DFT results

TaWMoSi6 in No. 107, (110) facet, 6.8 Å film
functional: PBEsol
density of states within about 0.2 eV of the Fermi level: 0.666 states/eV per atom

La2Pt2In in P4/mbm, (100) surface, 3.9 Å film
functional: r2SCAN
remark: doubtful
density of states within about 0.2 eV of the Fermi level: 0.906 states/eV per atom

Au2Cu in No. 139
functional: HSE06
density of states within about 0.2 eV of the Fermi level: 0.252 states/eV per atom
mean Fermi velocity: 12.55 10⁵ m/s

Ba2PdAu6Si in No. 166
functional: r2SCAN
density of states within about 0.2 eV of the Fermi level: 0.387 states/eV per atom

NiS2, (100) surface slab, about 9 Å thick, with O for the outermost S
functional: PBEsol
density of states within about 0.2 eV of the Fermi level: 0.622 states/eV per atom

YTiNbIr2 in No. 119, (100) facet, 4.3 Å film
functional: r2SCAN+SOC
density of states within about 0.2 eV of the Fermi level: 0.821 states/eV per atom

Mg4ZrAg5 in No. 123
functional: mBEEF
density of states within about 0.2 eV of the Fermi level: 0.447 states/eV per atom

TaGeSb in No. 129, (100) facet, 11.1 Å film
functional: r2SCAN+SOC
density of states within about 0.2 eV of the Fermi level: 0.509 states/eV per atom

NiAg2Zn5 in No. 139, (100) facet, 4.0 Å film
functional: HSE06
density of states within about 0.2 eV of the Fermi level: 0.311 states/eV per atom

CoPt2Cu2 in No. 166, (10-11) facet, 4.6 Å film
functional: r2SCAN
density of states within about 0.2 eV of the Fermi level: 0.563 states/eV per atom
spin polarisation near the Fermi level: -37.39 %
largest spin moment on one atom: 2.280 μB

Sr2ZnAl3 in No. 8, (010) facet, 11.7 Å film
functional: r2SCAN
density of states within about 0.2 eV of the Fermi level: 0.560 states/eV per atom

YAuSi, (001) surface slab, about 12 Å thick (on the ordered crystal's own axes)
functional: HSE06
density of states within about 0.2 eV of the Fermi level: 0.448 states/eV per atom

Mg4CuZn in No. 97, (100) facet, 9.8 Å film
functional: r2SCAN
remark: doubtful
density of states within about 0.2 eV of the Fermi level: 0.474 states/eV per atom

PdF3 in P321, (10-10) surface, 15.6 Å film
functional: r2SCAN+SOC
density of states within about 0.2 eV of the Fermi level: 0.404 states/eV per atom

Ti2BN in No. 63
functional: HSE06
density of states within about 0.2 eV of the Fermi level: 0.258 states/eV per atom

HfZrCoAs, (100) surface slab, about 10 Å thick (on the ordered crystal's own axes), with Bi for the outermost As
functional: PBEsol
density of states within about 0.2 eV of the Fermi level: 0.773 states/eV per atom

Zr2Si in No. 139, (100) facet, 7.7 Å film
functional: LDA
density of states within about 0.2 eV of the Fermi level: 1.176 states/eV per atom

Ti4AuC2As in P-6m2
functional: r2SCAN+SOC
density of states within about 0.2 eV of the Fermi level: 0.651 states/eV per atom

Sc2RuIr in No. 225, (110) facet, 6.7 Å film
functional: r2SCAN
density of states within about 0.2 eV of the Fermi level: 0.930 states/eV per atom

Ti3VCN3 in No. 160, (11-20) facet, 5.9 Å film
functional: HSEsol
density of states within about 0.2 eV of the Fermi level: 0.358 states/eV per atom

SrAu2AgGe, (010) film, about 9 Å thick ({100} on the underlying tetragonal axes), with Pb for the outermost Ge
functional: r2SCAN
density of states within about 0.2 eV of the Fermi level: 0.504 states/eV per atom

SrCo2Ga2 in No. 129, (100) facet, 10.4 Å film
functional: PBEsol
density of states within about 0.2 eV of the Fermi level: 0.746 states/eV per atom
spin polarisation near the Fermi level: -27.87 %
largest spin moment on one atom: 1.115 μB

ZrRuAl in No. 63, (100) facet, 4.1 Å film
functional: r2SCAN+SOC
density of states within about 0.2 eV of the Fermi level: 0.845 states/eV per atom

Y5Ru4Ni in No. 123, (110) facet, 7.1 Å film
functional: HISS
density of states within about 0.2 eV of the Fermi level: 0.692 states/eV per atom